compound, symmetry, system, theory, remark, result
α-quartz silica, "P3₂21, trigonal", "germanium–lithium defect pair (Ge_Si–Liᵢ), charge +1, atom: Ge with 4 O at 1.72 to 1.77 Å, part of the defect", PBEsol ΔSCF on r²SCAN geometries, such values missed their lab check, Ge 2p core-level binding energy shift relative to substitutional Ge on the Si site in charge state 0 0.96 eV
amorphous Na2Si2O5, -, "one He atom, at one cell's bottleneck, in a ring of 1 Na, 5 Si and 6 O atoms, centred 1.51 Å from the nearest atom of the undisturbed glass, closest contact He to Na 2.01 Å, at the transition state", r²SCAN+rVV10, "a learned potential made the glass; the top is approximate, as no saddle converged", "guest harm. vib. freq. (highest, glass fixed) 560 cm^-1; 2nd highest harmonic frequency of the guest (host atoms fixed) 390 cm^-1"
amorphous InZnO_x (In/Zn = 1/3), -, "O atom (bonded to 2 In and 2 Zn; to 1 In and 3 Zn without the defect; 2.99 Å from the defect) at interstitial H (charge +1; as a hydroxyl; nearest metals Zn at 2.3 Å, Zn at 2.5 Å, In at 2.6 Å, In at 2.9 Å and Zn at 2.9 Å)", HSE06 on r²SCAN geometries, such values missed their lab check; a learned potential made the glass; includes a lasting rearrangement of the glass, ¹⁷O quadrupolar coupling constant C_Q -1.67 MHz
the reaction CH3OH* → CH3O* + H* on Ru(0001) precovered with 2.5 acac per nm², -, "1.59 nm² cell, acac: acetylacetonate", harmonic transition-state theory on r²SCAN+rVV10//rev-vdW-DF2, the same calculation in rev-vdW-DF2 missed its lab check on clean surfaces' barriers, "lg(k_fwd/s⁻¹) at 200 °C 7.3; lg(k_fwd/s⁻¹) at 300 °C 8.5; lg(k_fwd/s⁻¹) at 400 °C 9.3; log10(k_rev/s⁻¹) at 300 °C, per site at unit coverages 3.8"